Calculated properties

w-Al₀.₆₇Sc₀.₃₃N(0001) capacitor (Pt(111) electrodes, shorted, V = 0), 16 cation layers thick, ordered alloy with zigzag minority-cation chains, fcc Pt strained to match the film, abrupt interfaces, single domain, layers numbered from the interface the polarization points away from; r2SCAN+rVV10 (remark: not checked against measurements); local cation–anion polar displacement normal to the interface at cation plane 13: 0.51 Å; local cation–anion polar displacement normal to the interface at cation plane 14: 0.51 Å; local cation–anion polar displacement normal to the interface at cation plane 15: 0.51 Å; local cation–anion polar displacement normal to the interface at cation plane 16: 0.56 Å
a shorted capacitor of tetragonal (P4mm) KNbO3 (001) between Ni-ended NiAl(001) electrodes, 17 cation planes thick, ending in KO, CsCl-type NiAl strained to fit the film, abrupt single-domain model, planes counted from the interface that the polarization points away from; r2SCAN+rVV10 (remark: not checked against measurements); local cation–anion polar displacement normal to the interface at cation plane 13: 0.06 Å; local cation–anion polar displacement normal to the interface at cation plane 14: 0.11 Å; local cation–anion polar displacement normal to the interface at cation plane 15: 0.04 Å; local cation–anion polar displacement normal to the interface at cation plane 16: 0.12 Å; local cation–anion polar displacement normal to the interface at cation plane 17: -0.20 Å
a shorted capacitor of tetragonal (P4mm) PbTiO3 (001) between Cr(001) electrodes, 17 cation planes thick, ending in TiO2, bcc Cr strained to fit the film, abrupt single-domain model, planes counted from the interface that the polarization points away from; r2SCAN+rVV10 (remark: not checked against measurements); local cation–anion polar displacement normal to the interface at cation plane 13: 0.29 Å; local cation–anion polar displacement normal to the interface at cation plane 14: 0.36 Å; local cation–anion polar displacement normal to the interface at cation plane 15: 0.25 Å; local cation–anion polar displacement normal to the interface at cation plane 16: 0.31 Å; local cation–anion polar displacement normal to the interface at cation plane 17: 0.17 Å
short-circuited CoAl/BaTiO₃/CoAl (001) heterostructure with Co-terminated CoAl and with BaTiO₃ in the tetragonal P4mm phase, 16 cation planes thick, ending in TiO2 below and BaO above, CsCl-type CoAl strained to fit the film, abrupt single-domain model, polarized toward the top interface, planes counted from the interface that the polarization points away from; r2SCAN+rVV10 (remark: not checked against measurements); local cation–anion polar displacement normal to the interface at cation plane 13: 0.10 Å; local cation–anion polar displacement normal to the interface at cation plane 14: 0.07 Å; local cation–anion polar displacement normal to the interface at cation plane 15: 0.12 Å; local cation–anion polar displacement normal to the interface at cation plane 16: -0.08 Å
t-PbTiO₃(001) (space group P4mm) between TiN(001) electrodes in short circuit, 16 cation planes thick, ending in TiO2 below and PbO above, rock-salt TiN strained to fit the film, abrupt single-domain model, polarized toward the top interface, planes counted from the interface that the polarization points away from; r2SCAN+rVV10 (remark: not checked against measurements; the electrode is strained by up to 8.1%); local cation–anion polar displacement normal to the interface at cation plane 13: 0.29 Å; local cation–anion polar displacement normal to the interface at cation plane 14: 0.35 Å; local cation–anion polar displacement normal to the interface at cation plane 15: 0.26 Å; local cation–anion polar displacement normal to the interface at cation plane 16: 0.19 Å
short-circuited SrNbO₃/PbZr₀.₅Ti₀.₅O₃/SrNbO₃ (001) capacitor with a tetragonal P4mm film and NbO₂-terminated electrodes, 17 cation planes thick, ending in PbO, ordered alloy, cubic perovskite SrNbO3 strained to fit the film, abrupt single-domain model, planes counted from the interface that the polarization points away from; r2SCAN+rVV10 (remark: not checked against measurements); local cation–anion polar displacement normal to the interface at cation plane 13: 0.42 Å; local cation–anion polar displacement normal to the interface at cation plane 14: 0.28 Å; local cation–anion polar displacement normal to the interface at cation plane 15: 0.30 Å; local cation–anion polar displacement normal to the interface at cation plane 16: 0.14 Å; local cation–anion polar displacement normal to the interface at cation plane 17: 0.02 Å
short-circuited SrRuO₃/BaTiO₃/SrRuO₃ (001) capacitor with a tetragonal P4mm film and RuO₂-terminated electrodes, 17 cation planes thick, ending in BaO, cubic perovskite SrRuO3 strained to fit the film, abrupt single-domain model, with Sr in place of all the outermost cations at its top interface, polarized away from the top interface, planes counted from the interface that the polarization points away from; r2SCAN+rVV10 (remark: not checked against measurements); local cation–anion polar displacement normal to the interface at cation plane 13: 0.06 Å; local cation–anion polar displacement normal to the interface at cation plane 14: 0.08 Å; local cation–anion polar displacement normal to the interface at cation plane 15: 0.06 Å; local cation–anion polar displacement normal to the interface at cation plane 16: 0.07 Å; local cation–anion polar displacement normal to the interface at cation plane 17: 0.10 Å
short-circuited NiAl/PbTiO₃/NiAl (001) heterostructure with Ni-terminated NiAl and with PbTiO₃ in the tetragonal P4mm phase, 17 cation layers, TiO₂-terminated, CsCl-type NiAl strained to match the film, abrupt interfaces, single domain, layers numbered from the interface the polarization points away from; r2SCAN+rVV10 (remark: not checked against measurements); local cation–anion polar displacement normal to the interface at cation plane 13: 0.26 Å; local cation–anion polar displacement normal to the interface at cation plane 14: 0.31 Å; local cation–anion polar displacement normal to the interface at cation plane 15: 0.22 Å; local cation–anion polar displacement normal to the interface at cation plane 16: 0.27 Å; local cation–anion polar displacement normal to the interface at cation plane 17: 0.15 Å